* Si-I, fluorine–carbon complex (Fᵢ–C_{Si}), charge +1, C1 but nearly Cs symmetry, local vibrational mode: the 3rd highest of 4, mainly a stretch of Si-F: r2SCAN vibrational frequency in the harmonic approximation 574 cm-1, vibrational wavenumber in the harmonic approximation using a cell with 64 sites and a single k point 581 cm-1, harmonic wavenumber ν̃ with the defect's carbon-12 atom replaced by carbon-13 572 cm-1, harmonic vibrational frequency with silicon-30 substituted for silicon-28 at a site 1.73 Å from the defect's fluorine atom 570 cm-1
* alpha-quartz SiO₂ (space group P3₂21), carbon–boron complex (CSi–BSi), charge 0, C1 symmetry, local vibrational mode: the highest of 6, mainly a stretch of O-C: HSE06 at r2SCAN's lattice (remark: its lab check passed, but had no case like this) vibrational frequency in the harmonic approximation 1842 cm-1